{"compound": "Ru(0001) with 1 ML of H in fcc sites", "system": "surface Ru atom (bonded to 2 H and 9 Ru, and to O of the adsorbate; level with the adsorbate-free surface's top heavy atom) beside reacted AlMe2(OiPr) (split into C4H10AlO (on Ru) and CH4 (with H from the slab, with no bond to the surface)), surface coverage 0.99 nm⁻²", "method": "r2SCAN+rVV10", "remark": "other products may be lower", "distance from Ru to its nearest bonded H neighbour [Å]": 1.96, "longest Ru–H bond length [Å]": 1.97, "length of the shortest ruthenium–ruthenium bond [Å]": 2.65, "largest bonded Ru–Ru distance [Å]": 2.73, "substrate–adsorbate bond distance d(Ru–O) [Å]": 2.31}